DFT results

We ran r²SCANh on Cd17Hg15O32 (C2/m, no. 12) (without spin polarization) and found that its volumetric mass density is 9.11 g cm⁻³.
We ran HSEsol on SrGe26Te27 (Fm-3m, no. 225) and found that its volumetric mass density is 6.40 g cm⁻³ and its formation energy ΔE_cp relative to the most competing phases is 46 meV per atom.
We ran r²SCAN+rVV10 on La4GeAsTe2 (P2/m, no. 10) and found that its volumetric mass density is 6.22 g cm⁻³, its formation energy ΔE_cp relative to the most competing phases is -3 meV per atom, its cohesive energy per atom is 5.35 eV per atom and its electronic DOS g(E_F) is 0.30 per eV per atom.
When Ru3V2Mg (P4/mmm, no. 123) is calculated with r²SCAN, the volumetric mass density is 8.55 g cm⁻³, the formation energy ΔE_cp relative to the most competing phases is -37 meV per atom, the cohesive energy per atom is 5.35 eV per atom and the electronic DOS g(E_F) is 0.44 per eV per atom.
When NiSmO3 (Pnma, no. 62) is calculated with r²SCAN, the volumetric mass density is 7.88 g cm⁻³, the formation energy ΔE_cp relative to the most competing phases is -90 meV per atom and the electronic DOS g(E_F) is 0.11 per eV per atom.
When In4Se3S2 (C2/m, no. 12) is calculated with HSEsol, the volumetric mass density is 5.84 g cm⁻³ and the formation energy ΔE_cp relative to the most competing phases is 85 meV per atom.
When Ag16CuHg7Si8O32 (P2) is calculated with r²SCAN, the volumetric mass density is 7.26 g cm⁻³, the formation energy ΔE_cp relative to the most competing phases is 70 meV per atom and the cohesive energy per atom is 4.08 eV per atom.
When MnTe7Se8O32 (P1, no. 1) is calculated with r²SCAN, the volumetric mass density is 4.72 g cm⁻³, the formation energy ΔE_cp relative to the most competing phases is 25 meV per atom and the cohesive energy per atom is 3.65 eV per atom.
When ReCd8Hg3Te12 (P1, no. 1) is calculated with r²SCAN+rVV10, the volumetric mass density is 6.48 g cm⁻³ and the cohesive energy per atom is 2.36 eV per atom.
We ran r²SCAN on VAlCa2O5 (Ima2, no. 46) and found that its volumetric mass density is 3.69 g cm⁻³, its formation energy ΔE_cp relative to the most competing phases is -11 meV per atom and its cohesive energy per atom is 6.09 eV per atom.
We ran r²SCAN+rVV10 on SnTl2As2O6 (R-3m, no. 166) and found that its volumetric mass density is 7.31 g cm⁻³, its formation energy ΔE_cp relative to the most competing phases is 0 meV per atom and its cohesive energy per atom is 4.24 eV per atom.
When Ag2B2SeS3 (C2, no. 5) is calculated with r²SCAN, the volumetric mass density is 5.10 g cm⁻³, the formation energy ΔE_cp relative to the most competing phases is 81 meV per atom and the cohesive energy per atom is 3.95 eV per atom.